{"compound": "inverse perovskite Sr₃SnO", "system": "-3% axial strain along [110] at fixed cross-section", "method": "PBE", "remark": "without LO-TO splitting", "highest optical phonon frequency at Γ [cm^-1]": 261}
{"compound": "Ga₃PAs₂", "space_group": "P3m1", "method": "PET-OMat-S (machine-learned potential)", "C44 [GPa]": 36.16, "polycrystalline Poisson's ratio ν (Hill average)": 0.236, "Vickers hardness (empirical model) [GPa]": 6.179, "polycrystalline longitudinal elastic wave velocity vl [km/s]": 5.002, "isotropic aggregate VS [km/s]": 2.941, "Debye temperature ΘD from the average sound velocity [K]": 342.2}
{"compound": "Hg₂SeTe", "space_group": "R3m", "system": "ε_biax = +1% in the (10-10) plane", "method": "LDA", "average volume per atom [Å^3/atom]": 31.2}
{"compound": "CoNiSi₄", "space_group": "P4/mmm", "system": "uniaxially strained by -1.5% along [100]", "method": "PBE", "N(E) within ~0.2 eV of EF [states/eV per atom]": 0.199, "E_strained − E_unstrained [meV atom⁻¹]": 1.831, "applied uniaxial stress (σ > 0 for tension) [GPa]": -2.774}
{"compound": "LuSiGeNbO₈", "space_group": "I-4m2", "method": "MACE-MPA-0 (machine-learned potential)", "average volume per atom [Å^3/atom]": 11.6}
{"compound": "InVP₂Cl₂", "space_group": "Pm", "system": "ε_biax = +0.5% in the (100) plane", "method": "LDA", "magnetization M [μ_B/atom]": 0.33}
{"compound": "Hf₆ZrC₄N₃", "space_group": "R3m", "method": "PET-OMat-S (machine-learned potential)", "C44 [GPa]": 172.6, "polycrystalline Poisson's ratio ν (Hill average)": 0.223, "polycrystalline longitudinal elastic wave velocity vl [km/s]": 6.115, "isotropic aggregate VS [km/s]": 3.653, "Debye temperature ΘD from the average sound velocity [K]": 522.2}
{"compound": "Sc₃BSn", "space_group": "Pm-3m", "method": "r²SCAN", "remark": "without LO-TO splitting", "highest optical phonon frequency at Γ [cm^-1]": 482}